Fe2 Nb1 Ni5 (No. 139) / DFT (PBEsol) / C13: 178.8 GPa / C33: 312.4 GPa / C44: 136.8 GPa / largest single-site spin moment (m_max): 2.299 μ_B / VRH Poisson's ratio: 0.312 / longitudinal sound speed in the polycrystalline material: 6.131 km s⁻¹
Fe2 Mn1 Pd1 Pt2 (No. 99), in the unit cell of MnFe2PdNi2 / DFT (PBEsol) / C13: 280.9 GPa / C33: 508.6 GPa / C44: 204.8 GPa / largest single-site spin moment (m_max): 2.680 μ_B / VRH Poisson's ratio: 0.299 / longitudinal sound speed in the polycrystalline material: 5.997 km s⁻¹
strontium orthosilicate (Sr2SiO4) (No. 139) / DFT (PBEsol) / C13: 88.70 GPa / C33: 253.7 GPa / C44: 74.48 GPa / VRH Poisson's ratio: 0.248 / longitudinal sound speed in the polycrystalline material: 6.896 km s⁻¹ / transverse acoustic velocity vT in polycrystalline form: 3.992 km s⁻¹
Fr4CdP2 (R-3m) / r2SCAN meta-GGA / C13: 6.93 GPa / C33: 29.02 GPa / C44: 4.05 GPa / VRH Poisson's ratio: 0.317 / longitudinal sound speed in the polycrystalline material: 1.976 km s⁻¹ / transverse acoustic velocity vT in polycrystalline form: 1.023 km s⁻¹
K1 Na1 Rb1 Sb1 (No. 186) / SOGGA / C13: 7.12 GPa / C33: 24.10 GPa / C44: 7.64 GPa / VRH Poisson's ratio: 0.240 / longitudinal sound speed in the polycrystalline material: 3.028 km s⁻¹ / transverse acoustic velocity vT in polycrystalline form: 1.770 km s⁻¹
Ba1 H1 Mg1 Sb1 (No. 129) / PBEsol+D3 / C13: 25.76 GPa / C33: 36.86 GPa / C44: 36.32 GPa / VRH Poisson's ratio: 0.207 / longitudinal sound speed in the polycrystalline material: 3.818 km s⁻¹ / transverse acoustic velocity vT in polycrystalline form: 2.321 km s⁻¹
Ir1 Mn1 P1 (No. 189) / r2SCAN meta-GGA / C13: 103.4 GPa / C33: 194.4 GPa / C44: 19.05 GPa / largest single-site spin moment (m_max): 3.715 μ_B / VRH Poisson's ratio: 0.381 / longitudinal sound speed in the polycrystalline material: 4.461 km s⁻¹
nickel disulfide (NiS2) (No. 164) / BEEF-vdW / C13: 23.28 GPa / C33: 25.07 GPa / C44: 10.26 GPa / VRH Poisson's ratio: 0.273